## amorphous InGaO_x (In/Ga = 1/2), O atom (bonded to 1 In and 2 Ga at 1.83 to 2.16 Å), undefected host, quenched structure no. 4
r2SCAN with semicore states results
remark: such values missed their lab check; a learned potential made the glass
quadrupole coupling C_Q of ¹⁷O: 5.04 MHz

## amorphous InGaZnO_x (In/Ga/Zn molar ratio 3/2/1), O atom (bonded to 2 In and 1 Ga; 3.09 Å from the defect) at an O vacancy holding one H (charge -1; as H on metal; the missing O was bonded to 2 In and 2 Ga; nearest metals Ga at 1.7 Å, Ga at 1.9 Å, In at 2.9 Å, In at 3.4 Å and In at 3.4 Å)
DFT-r2SCAN results
remark: not checked against measurements; a learned potential made the glass; it may ionize in a larger cell; metals trap two of the electrons, and in HSE06 such forms are almost never as stable as charge +1; includes a lasting rearrangement of the glass; without the cell's charged background, about 0.2 eV higher per unit of positive charge; with the core hole its sign may differ
initial-state O 1s binding-energy shift (relative to its element's mean in the defect-free film): -0.31 eV
initial-state O 1s binding-energy shift (relative to the same atom without the defect): 0.61 eV

## a-SiO2 surface at a coverage of 4.1 OH/nm², band of the Si-O stretch of OH bonded to Ru and Si (mixed with the Si-O stretch of OH bonded to Si; one mode per cell) at the reacting site before the step O-H* + O-Ru(C5H5)* → (O)2Ru* + CpH (earlier: RuCp2 binds at O-H and loses Cp as CpH), in-plane cell area of 1.5 nm²
DFT-PBEsol results
remark: not checked against measurements; one small patch, and a learned potential made the glass; rough, from few k-points
infrared intensity (per cell, summed over both in-plane directions): 300 km/mol

## hafnium silicate (I41/amd), defect pair of an oxygen vacancy defect and silicon on the hafnium site (Vac_O–Si_Hf), charge 0, atom: Si with 5 O at 1.71 to 1.92 Å and 1 Si at 2.54 Å, part of the defect
r2SCAN ΔSCF results
remark: such values missed their lab check; the frozen core may make Si's shifts 10 to 20% too large
core-level Si 2p binding-energy shift (relative to the perfect crystal): 2.08 eV
initial-state part of the Si 2p shift (relative to the perfect crystal): 2.70 eV
final-state (screening) part of the Si 2p shift (relative to the perfect crystal): -0.62 eV

## bare Ru(0001) surface, band of the rock of CH3 bonded to three Ru (6 modes per cell) at the reacting site after the step AlMe2* → AlMe* + Me* (earlier: AlMe3 monomer dissociates at its bond to Me), in-plane cell area of 1.0 nm²
r2SCAN+rVV10 results
remark: such values missed their lab check in r2SCAN+rVV10; one Me had left the Al atom beforehand, which the equation doesn't show; the product may have lower forms
harmonic wavenumber (intensity-weighted mean): 459 cm-1
harmonic wavenumber with D in place of H: 341 cm-1

## SiO2/GaN structure with polar interfaces, O atom (bonded to 2 Si at 1.61 Å with an angle of 173°; 3.1 Å from the defect's centre; 2.5 Å into the amorphous SiO2 from the interface at the Ga face (0001) of GaN) at a Ga dangling bond (backed by three N) with added F (charge 0; at the interface at the Ga face (0001) of GaN) in a stack
r2SCAN ΔSCF on HSE06 geometries results
remark: atoms' shifts narrowly missed their lab check; one small model of the interface
core-level O 1s binding-energy shift (relative to the same atom without the defect): -0.15 eV

## single C atom inserted into amorphous Ti47N33O20, in one cell, at the highest saddle of the easiest endless path, with nearby atoms N 1.89, Ti 2.02, N 2.04, Ti 2.08, Ti 2.16, Ti 2.22, Ti 2.58 Å away, without zero-point energy
PBEsol on rescaled r2SCAN geometries results
remark: not checked against measurements; an unconverged hop may be higher; for H in metallic glasses such barriers are mostly above the measured ones; a learned potential made the glass
activation energy of permeation (per atom, from diamond): 3.82 eV

## surface reaction Nb(CH3)3Cl2(a) → Nb(CH3)2Cl2(a) + CH3(a) on Si-terminated NbSi2(10-12) with Cl preadsorbed at 7.8 atoms nm⁻², in-plane cell area 1.53 nm²
optB88-vdW//rev-vdW-DF2 results
remark: the same calculation in rev-vdW-DF2 missed its lab check on clean surfaces' barriers; the layer has a lower arrangement that the search missed; the surface itself rearranges; any barrier to entering the layer is left out; DFT didn't follow the whole path
energy of the transition state relative to the gas-phase reactant: 0.07 eV

## amorphous In-Zn oxide (In:Zn = 1:3), In atom (bonded to 6 O; 3.98 Å from the defect) at an O vacancy (charge 0; the missing O was bonded to 2 In and 2 Zn; nearest metals In at 1.5 Å, In at 2.0 Å, Zn at 2.5 Å, Zn at 2.9 Å and Zn at 3.0 Å)
LAK on r2SCAN geometries results
remark: such values missed their lab check, which had only other elements; a learned potential made the glass; includes a lasting rearrangement of the glass
quadrupole coupling C_Q of ¹¹⁵In: -66 MHz

## H-saturated 4H-SiC(0001) in which each topmost Si carries one H, recoil ejection of SiH from the surface, single trajectory, recoil energy 13.21 eV, whole SiH group kicked along the outward surface normal, 3 Si–C bonds to the surface, group's Si atom 1.49 Å below the topmost atom, 0.98 nm² cell, 0 K
r2SCAN molecular dynamics results
force pulling the SiH back (at 5.9 fs): 6.84 eV/Å
force pulling the SiH back (at 12.59 fs): 8.37 eV/Å
force pulling the SiH back (at 21.03 fs): 7.47 eV/Å
force pulling the SiH back (at 34.53 fs): 1.97 eV/Å
force pulling the SiH back (at 54.03 fs): 0.37 eV/Å
force pulling the SiH back (at 76.53 fs): 0.19 eV/Å

## wurtzite aluminum nitride, defect pair of an aluminum vacancy defect and substitutional zinc on the aluminum site (Vac_Al–Zn_Al), charge 0, spin 1, about Cs symmetry, nucleus: Al with 4 N at 1.87 to 1.88 Å, 3.82 Å from the atom with the most spin, mean of 2 alike
DFT-HSE06 results
remark: the ground state is unsure; may be spin-contaminated; the isotropic part lacks core polarization
isotropic ²⁷Al hyperfine coupling a: -14.1 MHz
axial ²⁷Al hyperfine coupling b (A∥ = a + 2b): 0.65 MHz

## gallium arsenide (F-43m), ordered alloy formed by replacing 1 out of every 8 Ga atoms with Sn, neutral Ga7SnAs8 supercell, space group F-43m
DFT-r2SCAN results
remark: good to about 1 Å³
volume change per Sn atom (from the pure host): 18.4 Å³

## amine-functionalized monoclinic HfO2(001) bearing 3.8 bridging NH2 and 3.8 bridging OH groups per square nanometer, O atom (bonded to C, and to Hf of the surface; accepting an H bond from N) of intact adsorbed HCOOH, adsorbate coverage of 0.95 per nm²
PBEsol ΔSCF on r2SCAN+rVV10 geometries results
remark: its lab check passed, but had no case like this; the surface is metastable, as it has a lower form; at best metastable, as a reacted form is lower; less sure, as electrons probably drifted into a level that the hole pulls down
core-level O 1s binding energy (from the vacuum level of the adsorbate-free surface, calibrated to one measured line): 537.75 eV
core-level O 1s binding-energy shift (relative to the substrate's own line): 2.94 eV

## isolated Al adatom at the B-type step (triangular microfacet) on Re(0001)
r2SCAN+rVV10 results
remark: this method missed its lab check on barriers
hopping barrier on the upper terrace: 0.261 eV
hopping barrier along the step's foot: 0.371 eV
barrier for descending the step by a hop, from its upper edge: 0.500 eV
Ehrlich-Schwoebel barrier by a hop (descent saddle less terrace saddle): 0.383 eV
barrier for descending the step by exchange, from its upper edge: 0.900 eV
Ehrlich-Schwoebel barrier by exchange (descent saddle less terrace saddle): 0.783 eV

## reduced-density amorphous InGaZnO4 (ρ = 5.24 g cm⁻³), O atom (neighbours Ga at 1.82 Å (which has 4 O), In at 2.10 Å (4 O), In at 2.12 Å (5 O); 3.36 Å from the defect) at an O vacancy with one H 3.8 Å away (charge 0; as H on metal; the missing O was bonded to 1 In and 2 Zn; the metals nearest to the vacant site are Zn at 1.8 Å, In at 1.9 Å, Zn at 2.1 Å, Zn at 2.5 Å and Zn at 3.2 Å)
DFT-r2SCAN results
remark: not checked against measurements; a learned potential made the glass; this form is never the stable one in HSE06
isotropic ¹⁷O hyperfine coupling: -56.3 MHz
principal ¹⁷O hyperfine value (smallest in size): -45.4 MHz
principal ¹⁷O hyperfine value (middle in size): -45.4 MHz
principal ¹⁷O hyperfine value (largest in size): -78.0 MHz

## hexagonal boron nitride, defect pair of substitutional beryllium on the boron site and substitutional aluminum on the boron site (Be_B–Al_B), at the measured lattice, charge 0, spin 1/2, about C1 symmetry, nucleus: N with 3 B at 1.43 to 1.47 Å, 2.4 Å from the atom with the most spin
r2SCAN on HSE06 geometries results
remark: in a test radical the isotropic part was over 25% off the all-electron value
isotropic ¹⁴N hyperfine coupling a: 5.71 MHz
axial ¹⁴N hyperfine coupling b (A∥ = a + 2b): 2.76 MHz